Simulation summary

With r2SCAN with HSE06 band edges, we obtain for Mg vacancy in Mg2ZnSeS2 [Cmc21] a zero-phonon line (ZPL) for electron capture at q = -1 of 1.83 eV, a dFC (electron capture, initial charge state -1) of 0.51 eV, a mean energy of the phonons coupled to electron capture by a center of charge -1 of 28 meV, a Huang–Rhys factor S (lower bound, electron capture, q = -1) of 18.4, a classical energy barrier to non-radiative electron capture by the defect in charge state -1 of 0.85 eV and a peak emission energy Eem for electron capture at charge -1 (if radiative) of 1.32 eV. With r2SCAN with HSE06 band edges, we obtain for the germanium self-interstitial in GeSi2O6 [C2/c] (remark: further charges may be stable) a zero-phonon line (ZPL) for electron capture at q = +2 of 3.46 eV, a dFC (electron capture, initial charge state +2) of 1.71 eV, a peak emission energy Eem for electron capture at charge +2 (if radiative) of 1.75 eV and a photoluminescence linewidth at 300 K for recombination of a conduction-band electron with the defect in charge state +2 of 0.79 eV. Calculations on a barium vacancy in Ba2GaNbO6 [Fm-3m] with r2SCAN with HSE06 band edges yield a zero-phonon line (ZPL) for electron capture at q = -1 of 4.02 eV, a dFC (electron capture, initial charge state -1) of 0.94 eV, a mean energy of the phonons coupled to electron capture by a center of charge -1 of 52 meV, a Huang–Rhys factor S (lower bound, electron capture, q = -1) of 18.1, a classical energy barrier to non-radiative electron capture by the defect in charge state -1 of 2.53 eV and a peak emission energy Eem for electron capture at charge -1 (if radiative) of 3.08 eV. Calculations on an oxygen vacancy in orthorhombic BaSiO3 (4a (0.24, 0.08, 0.9)) with DD-RSH-CAM (remark: further charges may be stable) yield an E_ZPL (hole capture, initial charge -1) of 7.84 eV, a relaxation energy for hole capture in charge state -1 of 1.02 eV, a mean phonon energy of the q → q + 1 hole-capture transition with q = -1 of 55 meV, a classical nonradiative hole-trapping barrier (defect charge -1 before capture) of 11.38 eV, a free-to-bound emission peak (radiative hole capture, initial q = -1) of 6.82 eV and a 300 K emission peak width (FWHM) for capture of a VBM hole by the -1 charge state of 0.63 eV.